DFT results

Within hybrid DFT (HSE06), ZnAlAsSe [Pmm2] is found to have a magnetization M of 0.0 Bohr magnetons per atom.

Zr$_{2}$RuN$_{2}$ [I4/mmm] was studied in DFT (r2SCAN), where its magnetization M equals 0.0 Bohr magnetons per atom.

TiPdGe [Pnma] was studied in DFT (r2SCAN), where its magnetization M equals 0.0 Bohr magnetons per atom.

TlVTeO$_{5}$ [P1] was studied in DFT (r2SCAN), where its magnetization M equals 0.0 Bohr magnetons per atom.

Within r2SCAN+rVV10, Mg$_{2}$ZnBN$_{3}$ [Pmmm] is found to have a magnetization M of 0.0 Bohr magnetons per atom.

Ca$_{3}$In$_{10}$Sb$_{2}$Te [P4/mmm] was studied in DFT (r2SCAN), where its magnetization M equals 0.0 Bohr magnetons per atom.

LiI$_{2}$ [P4$_{2}$/mnm] was studied in r2SCAN+rVV10, where its magnetization M equals 0.0 Bohr magnetons per atom.

BaCd$_{2}$Ge$_{2}$ [I4/mmm] was studied in r2SCAN+rVV10, where its magnetization M equals 0.0 Bohr magnetons per atom.

Within DFT (r2SCAN), La$_{2}$YAlC [P4/mmm] is found to have a magnetization M of 0.0 Bohr magnetons per atom.

Within DFT (r2SCAN), Li$_{4}$Cu$_{2}$SbAs [P$\bar{4}$m2] is found to have a magnetization M of 0.0 Bohr magnetons per atom.

RbTl$_{2}$BSe$_{3}$ [P2$_{1}$/c] was studied in r2SCAN+rVV10, where its magnetization M equals 0.0 Bohr magnetons per atom.

Within DFT (r2SCAN), Zn4N2Te [I-4] is found to have a magnetization M of 0.0 Bohr magnetons per atom.